{"compound": "O3SnZn(001) surface", "space_group": "No. 12", "system": "thickness t = 12.0 Å", "method": "DFT-PBE", "E_vac − E_VBM [eV]": 7.7}
{"compound": "ordered Mo0.5W0.5SSe", "system": "2D slab", "method": "HSE06@PBE", "remark": "doubtful", "E_vac − E_VBM [eV]": 6.0}